First-principles data

According to r2SCAN-D4/SMD//B3LYP-D4, HF-assisted aqueous H2O2 oxidation of Si-H in the Si(OSiH3)2(SiH3)-H model cluster of native silicon oxide (3 further explicit waters, etchant at 1 mol/L, its parts already together, multistep oxidation) (remark: this method missed its lab check) has a largest free energy barrier at 25 °C measured from the reactants or any preceding minimum of 77.2 kJ mol⁻¹ and a log10 of the per-bond transition state theory rate in s⁻¹ at 25 °C with 1 M preformed etchant complex of -0.7.

At the LC-ωPBE-D3(BJ)/SMD//B3LYP-D4 level, the NH3-assisted hydrolysis of the Si–H bond in Si(OH)3-H in aqueous solution (3 further explicit waters, etchant at 1 mol/L, an alternative to the lowest path found, associative path) (remark: this method missed its lab check) shows a largest free energy barrier at 25 °C measured from the reactants or any preceding minimum of 83.4 kJ mol⁻¹.

According to LC-ωPBE-D3(BJ)/SMD//B3LYP-D4, Ge–O bond cleavage in Ge(OH)F2-OSiH3 (a cluster model of SiGe oxide) by aqueous HF2⁻ (3 further explicit waters, etchant at 1 mol/L, associative path) (remark: this method missed its lab check) has a Gibbs free energy barrier at 25 °C (largest rise from the reactants or any preceding minimum, including off-path minima) of 44.6 kJ mol⁻¹ and a log10 of the Eyring rate constant per bond (s⁻¹) at 25 °C and 1 M etchant of 5.0.

According to ωB97M-V/C-PCM//B3LYP-D4, the aqueous cleavage of the Si-N bond of Si(OH)3-NH2 (a cluster model of silicon nitride) by H3PO4 (no further explicit waters, etchant at 1 mol/L, associative path) (remark: this method missed its lab check; ωB97M-V's Si-N barriers are far below those from measured etch rates) has a largest free energy barrier at 25 °C measured from the reactants or any preceding minimum of 14.7 kJ mol⁻¹ and a log10 of the Eyring rate constant per bond (s⁻¹) at 25 °C and 1 M etchant of 10.2.